At the r2SCAN level, ZrTa2C3 [Immm] shows a ratio of the second-largest to the largest principal plasma energy of 0.97, a solar-weighted absorptance of a planar surface of 40 %, a visible light transmittance of a film 10 nm thick of 58 %, a plasmonic FOM (−Re ε/Im ε) at 633 nm of 0.59, a reflectivity R(λ = 633 nm) of 51 % and a difference in reflectivity between polarization directions at a wavelength of 633 nm of 5 points. According to a photodiode's simulation (drift-diffusion from r²SCAN+rVV10 and HSE06, with an input set by hand), Ba2AuBi [Fm-3m] (wavelength: 850, thickness: 1500, diameter: 30, bias: 3, gap: HSE06, bands: hse06, electron mobility: 150, hole mobility: 110) (remark: with an input set by hand) has a photodiode 3 dB bandwidth of 7.03 GHz, a photodiode quantum efficiency (QE) at 850 nm of 100 %, a product of 3 dB bandwidth and QE of 7.03 GHz and a saturation photocurrent density of 799.3 A/cm². According to r2SCAN, the (10-12) surface of BaYSi4N7 [P63mc] (remark: may be polar) has an E_surf of 2.1 J/m². At the r²SCAN with independent particles and HSE06's gap, at long wavelengths level, Ba2SeO5 [Pnma] shows a zero-frequency birefringence at the independent-particle level of 0.063 and a long-wavelength refractive index (IPA) of 1.87. At the r²SCAN+DMFT at 600 K with no U on the anions, paramagnetic, from the conductivity under 0.5 eV level, Ti3CN2 [Immm] shows an effective plasma frequency ωp from the DMFT optical spectral weight below 0.5 eV of 6.16 eV. At the r²SCAN+rVV10 level, KNd3Te4 [R-3m] (remark: 4f moments left out) shows a magnetic moment per atom of 0.0 μB per atom. According to r2SCAN, K2Ta15O32 [R-3] has a maximum on-site magnetic moment of 0.06 μB, a magnetisation μ0M of 0.02 T, an absolute value of the spin polarization at EF of 99 % and a ferromagnetic stabilization energy relative to the lowest competing magnetic order of 9 meV per magnetic atom. At the r2SCAN level, La4CoSn [F-43m] shows a mean atomic volume of 30 A^3/atom.